compound & space group & method & result \\
\hline
RbFeNbTe$_3$ & P2$_1$/m & r2SCAN+rVV10 & nearest neighbours (Fe–Te) 2.63 Å; nearest neighbours (Nb–Te) 2.74 Å; nearest neighbours (Rb–Te) 3.54 Å \\
Ti$_4$CuZn$_3$ & P4/mmm & r²SCAN & quadrupole coupling size (Cu) 18.0 MHz; highest NQR line (Cu) 9.02 MHz \\
LaNiAgP$_2$ & P4/nmm & r²SCAN & nearest neighbours (Ni–P) 2.30 Å; nearest neighbours (Ag–P) 2.68 Å; nearest neighbours (La–P) 3.09 Å \\
FeCoNiIr & Pmmm & r²SCAN & elastic constant (C11) 283 GPa; elastic constant (C12) 192 GPa; elastic constant (C13) 207 GPa; elastic constant (C22) 267 GPa; elastic constant (C23) 168 GPa; elastic constant (C33) 298 GPa \\